Computed values

| Formula | Case | Method | Remark | Result |
|---|---|---|---|---|
| polar Pca2₁ phase of ZrO2 with 6.25 cat.% Er and compensating vacancies on 1.56% of O sites | unstressed, a single quasi-random Zr30Er2O63 supercell, uniform P reversal in which polar and spacer layers trade places | r²SCAN+rVV10 | not checked against measurements | transition-state energy for polarization switching, relative to the initial polar state 33.1 meV per formula unit; reaction energy of polarization switching, E_final − E_initial, without dopant rearrangement 15.2 meV per formula unit; Psp (half the switching charge along c) 47.8 μC cm⁻² |
| polar Pca2₁ phase of HfO2 with 3.12 cat.% Sr and compensating vacancies on 1.56% of O sites | uniform switching with polar-spacer interchange, (111) film, ε_biax = -3%, one quasirandom Hf31SrO63 cell | HSE06 on r²SCAN+rVV10 geometries | not checked against measurements | transition-state energy for polarization switching, relative to the initial polar state 32.1 meV per formula unit |
| polar Pca2₁ phase of Hf0.5Zr0.5O2 with 6.25 cat.% Yb and compensating vacancies on 1.56% of O sites | unstressed, a single quasi-random Hf15Zr15Yb2O63 supercell, uniform P reversal in which polar and spacer layers trade places | r²SCAN+rVV10 | not checked against measurements | transition-state energy for polarization switching, relative to the initial polar state 49.2 meV per formula unit; reaction energy of polarization switching, E_final − E_initial, without dopant rearrangement 14.7 meV per formula unit; Psp (half the switching charge along c) 49.2 μC cm⁻² |
| oxygen-deficient, aluminum-doped HfO2 in the polar Pca21 structure (compensating vacancies on 1.56% of O sites, dopants on 6.25% of cation sites and filling adjacent cation layers one by one along the c axis) | stress: 0, cell: Hf30Al2O63, polarization reversal path: lowest found without constraints, formula units switched: 32 | HSE06 on r²SCAN+rVV10 geometries | not checked against measurements | transition-state energy for polarization switching, relative to the initial polar state 50.6 meV per formula unit |